Simulation summary

TaVNbRu (#74) / LDA (remark: doubtful: it includes the strain energy of another functional's geometry) / alloy formation enthalpy from the P4/mmm parent compounds Ta<sub>2</sub>NbRu and V<sub>2</sub>NbRu: 38.17 meV/atom